First-principles data

[r2SCAN+rVV10] BeGeSb2 [I-42d]: B/G ratio = 1.44, longitudinal elastic wave velocity (vl) = 4.63 km s⁻¹, transverse wave speed cT = 2.78 km s⁻¹, average sound velocity = 3.08 km s⁻¹, θD = 313 K, minimum phonon thermal conductivity = 0.66 W/(m K)
[r2SCAN+rVV10] Sr2CoRhSi2 [P-4m2] (remark: metallic, and in good metals electrons carry most of the heat): B/G ratio = 1.32, longitudinal elastic wave velocity (vl) = 4.27 km s⁻¹, transverse wave speed cT = 2.62 km s⁻¹, average sound velocity = 2.89 km s⁻¹, θD = 300 K, minimum phonon thermal conductivity = 0.64 W/(m K)